First-principles data

Q: What does r²SCAN+rVV10 give for ScPaCl₆ [C2/m]?
A: The hole density of states mass is 4.0 m_e, the effective density of valence states at 300 K is 2e+20 per cm³ and the distance to the next valence band of its spin is 0.49 eV.

Q: What does r2SCAN give for Mn2Pd8S [P4/mmm]?
A: The elastic constant (C11) is 210 GPa, the elastic constant (C12) is 139 GPa, the elastic constant (C13) is 130 GPa, the elastic constant (C33) is 210 GPa, the elastic constant (C44) is 48.2 GPa and the elastic constant (C66) is 84.7 GPa.

Task: estimate the r2SCAN result for La₂Am [R3̄m].
Answer: site moments (Am) 7.09 μB

Q: What does r²SCAN+rVV10 shifted to the HSE06 gap give for Cs₂Ga₂As₂O [C2/m]?
A: The theoretical onset above band gap is 0.41 eV, the onset of direct absorption at 10 per μm is 2.80 eV, the direct absorption at 589 nm is 1.0 per μm and the efficiency of an ideal solar cell 0.5 μm thick by direct absorption is 18.4 %.

Task: estimate the r2SCAN result for MoPd₄Ag [Pmmm].
Answer: theoretical band gap 0.0 eV

Q: What does r2SCAN give for Ba2OF2 [Ibam]?
A: The nearest neighbours (Ba–O) is 2.52 Å and the nearest neighbours (Ba–F) is 2.71 Å.

Q: What does r2SCAN give for Bi2PdO5 [Pnma]?
A: The nearest neighbours (Pd–O) is 1.94 Å and the nearest neighbours (Bi–O) is 2.11 Å.

Q: What does r2SCAN give for Ag6TeF12 [R-3]?
A: The mean Bader charge (Ag) is 0.96 e, the mean Bader charge (Te) is 2.80 e and the mean Bader charge (F) is -0.71 e.

Q: What does r²SCAN shifted to the HSE06 gap + SOC give for Cs₃(B₁₂H₁₂)At [R3̄m]?
A: The refractive index at 589 nm (across c) is 1.83 and the refractive index at 589 nm (along c) is 1.82.

Task: estimate the r2SCAN result for MgBeS₂ [P4̄m2].
Answer: energy above hull 104 meV/atom, cohesive energy 4.20 eV/atom and density 2.21 g/cm³

Task: estimate the r²SCAN+rVV10 result for FrPrTe2 [R-3m].
Answer: nearest neighbours (Pr–Te) 3.22 Å and nearest neighbours (Fr–Te) 3.86 Å

Task: estimate the r2SCAN result for Ag₃Zn₄F₁₂ [Im3̄].
Answer: magnetisation 0.048 T and spin polarisation at Fermi level -100 %

Task: estimate the r2SCAN result for Zr₃Ni₄Ge₂ [P6̄2m].
Answer: mean Bader charge (Zr) 1.57 e, mean Bader charge (Ni) -0.55 e and mean Bader charge (Ge) -1.26 e

Task: estimate the r²SCAN+rVV10 result for K5I4Cl [Immm].
Answer: nearest neighbours (K–Cl) 3.20 Å and nearest neighbours (K–I) 3.42 Å

Q: What does r2SCAN give for Ni4GaGe [Pmc21]?
A: The colour CIELAB (L*) is 79, the colour CIELAB (a*) is 1, the colour CIELAB (b*) is 9 and the colour CIELAB (C*) is 9.

Task: estimate the r2SCAN result for BaPtGe₂Si [I4mm].
Answer: interband ε2 (3 eV) 17 and interband ε2 (5 eV) 8.0